Computed values

GGA-PBEsol predicts that Ge1 Sn7 (P-43m, No. 215) (+1.6% [110] uniaxial strain) has a near-Fermi-level density of states (DOS, window half-width ≈ 0.2 eV) of 0.080 states/eV per atom, an E_strain of 1.342 meV/atom and a uniaxial normal stress (compression negative) of 0.922 GPa.